First-principles data

Formula & Symmetry & Theory & Signed inversion gap at the HSE06 level (positive if normal, negative if inverted) [eV] \\
\hline
orthorhombic Hg$_{2}$PoTe & Cmmm & HSE06 with spin-orbit coupling & -0.45 \\
SrSn2As2 & R-3m & HSE06 with spin-orbit coupling & -0.06 \\
orthorhombic InSn$_{2}$Sb & Pmmn & HSE06 with spin-orbit coupling & -0.36 \\